compound & space group & method & result \\
\hline
cubic Sr$_{4}$Nb$_{3}$MoO$_{12}$ & Im-3m & r2SCAN+U & magnitude of C$_{Q}$(Nb) 31.7 MHz; highest Nb NQR frequency 5.28 MHz; electric field gradient V$_{zz}$ at Mo 0.00 ×10²¹ V/m² \\
LaMgFeAl2 & P4/mmm & DFT (r2SCAN) & ΔH$_{f}$ -0.20 eV atom⁻¹ \\
CsLa(SO4)2 & P21/c & DFT (r2SCAN) & single-crystal elastic constant C11 37.5 GPa; single-crystal elastic constant C12 17.9 GPa; single-crystal elastic constant C13 22.8 GPa; single-crystal elastic constant C22 64.8 GPa; single-crystal elastic constant C23 30.1 GPa; single-crystal elastic constant C33 56.1 GPa \\
antiperovskite MgCo$_{3}$C & - & DFT (r2SCAN) & Co 3d projected DOS at the Fermi level (states/eV per Co atom) 0.57; C 2p projected DOS at the Fermi level (states/eV per C atom) 0.090 \\
BeO & I4/m & DFT (r2SCAN) & distance between the nearest beryllium and oxygen atoms 1.58 Å \\
tetragonal Fr$_{2}$KTaTe$_{4}$ & I-42m & r2SCAN+rVV10 & convex hull distance ΔE$_{hull}$ 4 meV/atom; volumetric mass density 5.40 g/cm3; heat of formation with spin-orbit effects included -0.925 eV atom⁻¹ \\
monoclinic Y$_{4}$Sc$_{2}$C$_{3}$S$_{3}$ & C2/c & DFT (r2SCAN) & ΔH$_{f}$ -1.49 eV atom⁻¹ \\
tetragonal NaReNiP$_{2}$ & I-4m2 & DFT (r2SCAN) & distance between the nearest nickel and phosphorus atoms 2.30 Å; distance between the nearest rhenium and phosphorus atoms 2.30 Å; distance between the nearest sodium and phosphorus atoms 3.20 Å \\
K2UO2F4 & C2/m & r2SCAN shifted to the HSE06 gap & refractive index at 589 nm at 43° to the c axis 1.52; refractive index along the b axis at 589 nm 1.55; real part of the refractive index at 589 nm with the electric field 46° off the a axis 1.70 \\
orthorhombic TaNiB & Cmcm & DFT (r2SCAN) & ε$_{1}$ at 633 nm 7.1; Im(ε) at 633 nm 24 \\
tetragonal Cr$_{3}$MnIr$_{12}$ & P4/mmm & DFT (r2SCAN) & ΔH$_{f}$ -0.25 eV atom⁻¹ \\
NASICON-type AgTi$_{2}$(PO$_{4}$)$_{3}$ & - & GW (G0W0 from r2SCAN) & computed smallest direct gap 4.57 eV; renormalisation factor Z at the valence-band maximum 0.75; QP weight at the CBM 0.72; computed E$_{gap}$ with SO coupling 4.45 eV; computed smallest direct gap including spin–orbit coupling (SOC) 4.50 eV \\
Y3Bi2Te & Immm & r2SCAN+rVV10 & bare intraband plasma frequency ħω_p 3.81 eV; lowest principal unscreened plasma frequency 3.75 eV; lowest plasmon energy 1.02 eV; width of the transparent region above the plasmon frequency 0.01 eV; total solar absorptance of an opaque surface 62 %; luminous transmittance T$_{lum}$ for a 10 nm thin film 39 % \\
monoclinic Cs2Tm2USe6 & C2/m, #12 & r2SCAN+rVV10 & highest spin magnetic moment μ$_{spin}$ in any atom-centred sphere with 4f moments left out 1.98 μB \\
orthorhombic Na$_{2}$AlCrF$_{8}$ & Cmmm & r2SCAN+U & distance between the nearest aluminum and fluorine atoms 1.74 Å; distance between the nearest chromium and fluorine atoms 1.86 Å; distance between the nearest sodium and fluorine atoms 2.18 Å \\
tetragonal Nb$_{2}$WCr & P4/mmm & DFT (r2SCAN) & CIELAB lightness L* 79; a* coordinate in CIELAB color space 1; CIELAB yellow-blue coordinate b* -1; C* 1 \\